Computed values

zinc blende carborundum, interstitial Zn (Znᵢ), in the lowest-energy configuration along its migration path by GGA-PBEsol (remark: not checked against measurements) -> relaxation volume (charge +2, Fermi level at the valence band top) 12.4 Å³, relaxation volume (charge +2, Fermi level at the conduction band bottom) 11.1 Å³
theta-aluminum(III) oxide, complex formed by a N-for-O substitution and a vacant Al site (N_O–Va_Al), lowest formation energy configuration for each q by r²SCAN (remark: not checked against measurements) -> relaxation volume (charge +1, Fermi level at the valence band top) 1.2 Å³, relaxation volume (charge +1, Fermi level at the conduction band bottom) 8.4 Å³
β-trisilicon tetranitride (space group No. 176), complex formed by a C-for-Si substitution and an O-for-N substitution (C_Si–O_N), lowest formation energy configuration for each q by DD-r2SCAN (remark: not checked against measurements) -> relaxation volume (charge +1, Fermi level at the valence band top) -6.2 Å³, relaxation volume (charge +1, Fermi level at the conduction band bottom) -3.9 Å³, slope of the formation energy with tensile biaxial strain in the (001) plane (charge +1, Fermi level at the valence band top) 19 meV/%, slope of the formation energy with tensile strain under uniaxial stress along [100] (charge +1, Fermi level at the valence band top, minimum over orientations) -58 meV/%, slope of the formation energy with tensile strain under uniaxial stress along [100] (charge +1, Fermi level at the valence band top, maximum over orientations) 115 meV/%
Si (elemental silicon), interstitial Mg (Mgᵢ), lowest formation energy configuration for each q by DD-r2SCAN -> relaxation volume (charge +2, Fermi level at the valence band top) 13.8 Å³, relaxation volume (charge +2, Fermi level at the conduction band bottom) 8.4 Å³, slope of the formation energy with tensile biaxial strain in the (001) plane (charge +2, Fermi level at the valence band top) -108 meV/%, slope of the formation energy with tensile strain under uniaxial stress along [110] (charge +2, Fermi level at the valence band top) -51 meV/%
wurtzite GaN (space group P63mc), interstitial Pt, in the lowest form on its migration path by GGA-PBEsol (remark: not checked against measurements) -> relaxation volume (charge 0) 22.4 Å³
monoclinic hafnium(IV) oxide (space group No. 14), complex formed by a Zr-for-Hf substitution and a vacant Hf site (Zr_Hf–Va_Hf), in the lowest-energy configuration along its migration path by GGA-PBEsol (remark: a rival form or path lies close; not checked against measurements) -> relaxation volume (charge -4, Fermi level at the valence band top) 13.4 Å³, relaxation volume (charge -4, Fermi level at the conduction band bottom) 7.5 Å³
CoSi (cobalt monosilicide) (space group No. 198), Fe-for-Si substitution (Fe_Si) by r²SCAN -> relaxation volume (216-site supercell) 3.1 Å³, distance from the defect atom to the nearest Co atom 2.38 Å, Bader charge of the Fe defect atom 0.52 e, local magnetic moment of the Fe defect atom along the cell's 3.03 μB
Ge (germanium), complex formed by P on a lattice site and P on a lattice site (P_Ge–P_Ge), lowest formation energy configuration for each q by r²SCAN (remark: the pair may not be bound) -> relaxation volume (charge +2, Fermi level at the valence band top) -4.1 Å³, relaxation volume (charge +2, Fermi level at the conduction band bottom) 10.8 Å³, slope of the formation energy with tensile biaxial strain in the (001) plane (charge +2, Fermi level at the valence band top) 24 meV/%, slope of the formation energy with tensile strain under uniaxial stress along [110] (charge +2, Fermi level at the valence band top, minimum over orientations) 11 meV/%, slope of the formation energy with tensile strain under uniaxial stress along [110] (charge +2, Fermi level at the valence band top, maximum over orientations) 12 meV/%